Computed values

DyCu2Pb [#225] by MACE-MPA-0 (machine-learned potential) => Hill-averaged shear modulus G_H 21.89 GPa, Young's modulus (Voigt–Reuss–Hill average) 59.42 GPa, c11 97.56 GPa, c12 55.06 GPa, c44 22.33 GPa, polycrystalline Poisson's ratio ν (Hill average) 0.357
ordered Ba0.5Ca0.5Te [#123], with the lattice vectors of BaSrTe2 by DFT-LDA => Hill-averaged shear modulus G_H 19.52 GPa, Young's modulus (Voigt–Reuss–Hill average) 48.26 GPa, c11 55.18 GPa, c12 27.27 GPa, c13 9.09 GPa
ordered LiMg0.5Hg0.5N [#160] by PET-OMat-S (machine-learned potential) => Hill-averaged shear modulus G_H 48.40 GPa, Young's modulus (Voigt–Reuss–Hill average) 121.7 GPa, c11 143.1 GPa, c12 38.26 GPa, c13 68.27 GPa, c33 117.1 GPa
VPd5Si [#123] by PET-OMat-S (machine-learned potential) => Hill-averaged shear modulus G_H 68.49 GPa, Young's modulus (Voigt–Reuss–Hill average) 181.3 GPa, c11 227.9 GPa, c12 147.7 GPa, c13 133.3 GPa, c33 259.6 GPa
Na2AlNiO4 [#10] by MACE-MPA-0 (machine-learned potential) (remark: not the ground state) => Hill-averaged shear modulus G_H 65.52 GPa, Young's modulus (Voigt–Reuss–Hill average) 162.6 GPa, maximum phonon frequency at Γ (simulation cell) 545.5 cm⁻¹, polycrystalline Poisson's ratio ν (Hill average) 0.241, longitudinal wave speed c_L in a polycrystal 6.901 km/s, transverse acoustic velocity v_T in polycrystalline form 4.030 km/s
TaIrCoZn [#216] by PET-OMat-S (machine-learned potential) => Hill-averaged shear modulus G_H 68.75 GPa, Young's modulus (Voigt–Reuss–Hill average) 186.2 GPa, c11 257.9 GPa, c12 191.0 GPa, c44 110.9 GPa, polycrystalline Poisson's ratio ν (Hill average) 0.354
Sr3Li2Zn2Sb4 [P-3m1] by DFT (PBEsol) => Hill-averaged shear modulus G_H 16.86 GPa, Young's modulus (Voigt–Reuss–Hill average) 44.41 GPa, c11 85.67 GPa, c12 20.40 GPa, c13 24.59 GPa, c33 57.40 GPa
CrGaB2O6 [#148] by DFT (PBEsol) => Hill-averaged shear modulus G_H 113.6 GPa, Young's modulus (Voigt–Reuss–Hill average) 288.0 GPa, c11 441.9 GPa, c12 150.7 GPa, c13 120.5 GPa, c33 263.8 GPa
Ga5InN6 [Pmm2] by GFN1-xTB (tight binding) => Hill-averaged shear modulus G_H 48.58 GPa, Young's modulus (Voigt–Reuss–Hill average) 124.6 GPa, polycrystalline Poisson's ratio ν (Hill average) 0.282, H_V (empirical estimate) 7.335 GPa, longitudinal wave speed c_L in a polycrystal 5.343 km/s, transverse acoustic velocity v_T in polycrystalline form 2.943 km/s
SnGe6S2Se5 [C2/m] by PET-MAD-S 1.6 (machine-learned potential) => Hill-averaged shear modulus G_H 30.12 GPa, Young's modulus (Voigt–Reuss–Hill average) 72.44 GPa, polycrystalline Poisson's ratio ν (Hill average) 0.203, longitudinal wave speed c_L in a polycrystal 3.928 km/s, transverse acoustic velocity v_T in polycrystalline form 2.399 km/s, Debye temperature (elastic) 277.5 K
CuAgSc2S3Te [#8] by MACE-MPA-0+D3(BJ) (machine-learned potential) => Hill-averaged shear modulus G_H 8.28 GPa, Young's modulus (Voigt–Reuss–Hill average) 23.44 GPa, polycrystalline Poisson's ratio ν (Hill average) 0.416, longitudinal wave speed c_L in a polycrystal 3.672 km/s, transverse acoustic velocity v_T in polycrystalline form 1.393 km/s, Debye temperature (elastic) 164.0 K
antiperovskite Fe3CuN by PET-OMat-S (machine-learned potential) => Hill-averaged shear modulus G_H 43.54 GPa, Young's modulus (Voigt–Reuss–Hill average) 113.8 GPa, c11 196.6 GPa, c12 49.00 GPa, c44 30.13 GPa, polycrystalline Poisson's ratio ν (Hill average) 0.307
NiPt2Cu5 [#47] by EAM (force field) (remark: doubtful: it relaxed to a cell whose proportions differ from the given one's by over 8%) => Hill-averaged shear modulus G_H 57.32 GPa, Young's modulus (Voigt–Reuss–Hill average) 154.5 GPa, polycrystalline Poisson's ratio ν (Hill average) 0.348, longitudinal wave speed c_L in a polycrystal 4.265 km/s, transverse acoustic velocity v_T in polycrystalline form 2.060 km/s, Debye temperature (elastic) 302.9 K
MgZrAg [#129] by PET-OMat-S (machine-learned potential) => Hill-averaged shear modulus G_H 32.59 GPa, Young's modulus (Voigt–Reuss–Hill average) 83.69 GPa, c11 106.8 GPa, c12 35.42 GPa, c13 53.25 GPa, c33 83.51 GPa
TiPtNiHg [#119] by SevenNet-0 (machine-learned potential) (remark: doubtful: it relaxed to a cell whose proportions differ from the given one's by over 8%) => Hill-averaged shear modulus G_H 35.11 GPa, Young's modulus (Voigt–Reuss–Hill average) 98.67 GPa, c11 206.9 GPa, c12 136.7 GPa, c13 170.4 GPa, c33 211.3 GPa
KNaBeGeF6 [#146] by PET-MAD-S 1.6+D3(BJ) (machine-learned potential) => Hill-averaged shear modulus G_H 8.93 GPa, Young's modulus (Voigt–Reuss–Hill average) 23.80 GPa, c11 42.78 GPa, c12 17.26 GPa, c13 19.22 GPa, c33 24.30 GPa
Cs4Au2PBi [#38] by MACE-MPA-0 (machine-learned potential) => Hill-averaged shear modulus G_H 3.86 GPa, Young's modulus (Voigt–Reuss–Hill average) 10.52 GPa, polycrystalline Poisson's ratio ν (Hill average) 0.363, longitudinal wave speed c_L in a polycrystal 1.770 km/s, transverse acoustic velocity v_T in polycrystalline form 0.821 km/s, Debye temperature (elastic) 79.03 K
ordered CdAl0.5In1.5S4 [#166] by MACE-MPA-0+D3(BJ) (machine-learned potential) => Hill-averaged shear modulus G_H 21.65 GPa, Young's modulus (Voigt–Reuss–Hill average) 59.22 GPa, c11 116.1 GPa, c12 61.72 GPa, c13 48.37 GPa, c33 120.8 GPa
Mg2HgC3N6 [C2/m] by PET-OMAD-S (machine-learned potential) => Hill-averaged shear modulus G_H 30.53 GPa, Young's modulus (Voigt–Reuss–Hill average) 82.61 GPa, polycrystalline Poisson's ratio ν (Hill average) 0.353, longitudinal wave speed c_L in a polycrystal 5.556 km/s, transverse acoustic velocity v_T in polycrystalline form 2.648 km/s, Debye temperature (elastic) 390.2 K
TiMnCoSn [F-43m] by PET-OMat-S (machine-learned potential) => Hill-averaged shear modulus G_H 97.90 GPa, Young's modulus (Voigt–Reuss–Hill average) 244.2 GPa, c11 285.5 GPa, c12 98.62 GPa, c44 101.0 GPa, polycrystalline Poisson's ratio ν (Hill average) 0.247
Cu2HgSiSe4 [#121] by DFT (PBEsol) => Hill-averaged shear modulus G_H 25.07 GPa, Young's modulus (Voigt–Reuss–Hill average) 67.14 GPa, c11 92.25 GPa, c12 60.03 GPa, c13 59.17 GPa, c33 84.83 GPa
Cu3BS4 [#121] by PET-OMat-S (machine-learned potential) => Hill-averaged shear modulus G_H 27.89 GPa, Young's modulus (Voigt–Reuss–Hill average) 76.21 GPa, c11 117.0 GPa, c12 87.68 GPa, c13 79.57 GPa, c33 126.3 GPa
CdSbSe2Cl [#12] by MACE-MPA-0 (machine-learned potential) => Hill-averaged shear modulus G_H 9.51 GPa, Young's modulus (Voigt–Reuss–Hill average) 23.64 GPa, polycrystalline Poisson's ratio ν (Hill average) 0.243, longitudinal wave speed c_L in a polycrystal 2.392 km/s, transverse acoustic velocity v_T in polycrystalline form 1.393 km/s, Debye temperature (elastic) 149.8 K
Na2PbZn2S4 [C2/m] by SevenNet-l3i5 (machine-learned potential) => Hill-averaged shear modulus G_H 9.90 GPa, Young's modulus (Voigt–Reuss–Hill average) 26.01 GPa, polycrystalline Poisson's ratio ν (Hill average) 0.314, longitudinal wave speed c_L in a polycrystal 3.068 km/s, transverse acoustic velocity v_T in polycrystalline form 1.598 km/s, Debye temperature (elastic) 183.6 K
Y2Zn2Tl [#127] by r2SCAN meta-GGA => Hill-averaged shear modulus G_H 35.53 GPa, Young's modulus (Voigt–Reuss–Hill average) 90.72 GPa, c11 111.8 GPa, c12 32.00 GPa, c13 59.28 GPa, c33 84.66 GPa
MgY2Ag [Fm-3m] by PET-OMat-S (machine-learned potential) => Hill-averaged shear modulus G_H 22.28 GPa, Young's modulus (Voigt–Reuss–Hill average) 58.24 GPa, energy difference ΔE with respect to the P4/mmm phase 36.41 meV atom⁻¹, polycrystalline Poisson's ratio ν (Hill average) 0.307, longitudinal wave speed c_L in a polycrystal 3.994 km/s, transverse acoustic velocity v_T in polycrystalline form 2.108 km/s
MnCuSi2 [P21] by PET-OMat-S (machine-learned potential) => Hill-averaged shear modulus G_H 83.45 GPa, Young's modulus (Voigt–Reuss–Hill average) 215.6 GPa, polycrystalline Poisson's ratio ν (Hill average) 0.292, longitudinal wave speed c_L in a polycrystal 6.806 km/s, transverse acoustic velocity v_T in polycrystalline form 3.692 km/s, Debye temperature (elastic) 538.0 K
RbCuMgS2 [#67] by PET-OMAD-S (machine-learned potential) => Hill-averaged shear modulus G_H 9.01 GPa, Young's modulus (Voigt–Reuss–Hill average) 24.07 GPa, polycrystalline Poisson's ratio ν (Hill average) 0.336, longitudinal wave speed c_L in a polycrystal 3.298 km/s, transverse acoustic velocity v_T in polycrystalline form 1.641 km/s, Debye temperature (elastic) 191.2 K
Li2HgSiSeTe3 [P1] by PET-OMAD-S (machine-learned potential) => Hill-averaged shear modulus G_H 6.92 GPa, Young's modulus (Voigt–Reuss–Hill average) 18.25 GPa, polycrystalline Poisson's ratio ν (Hill average) 0.318, longitudinal wave speed c_L in a polycrystal 2.251 km/s, transverse acoustic velocity v_T in polycrystalline form 1.163 km/s, Debye temperature (elastic) 126.8 K
ZnTiF6 [#225] by PET-MAD-S 1.6 (machine-learned potential) => Hill-averaged shear modulus G_H 35.80 GPa, Young's modulus (Voigt–Reuss–Hill average) 94.74 GPa, c11 198.2 GPa, c12 34.85 GPa, c44 19.06 GPa, polycrystalline Poisson's ratio ν (Hill average) 0.323
Sc3Pd2Al4 [#174], with the lattice vectors of Sc3Pd2In4 by PET-OMAD-S (machine-learned potential) => Hill-averaged shear modulus G_H 34.47 GPa, Young's modulus (Voigt–Reuss–Hill average) 85.48 GPa, c11 99.90 GPa, c12 26.08 GPa, c13 44.44 GPa, c33 66.21 GPa
Li2CdGeSe3Te [#8] by MACE-MPA-0 (machine-learned potential) => Hill-averaged shear modulus G_H 12.61 GPa, Young's modulus (Voigt–Reuss–Hill average) 32.71 GPa, polycrystalline Poisson's ratio ν (Hill average) 0.297, longitudinal wave speed c_L in a polycrystal 3.180 km/s, transverse acoustic velocity v_T in polycrystalline form 1.709 km/s, Debye temperature (elastic) 189.2 K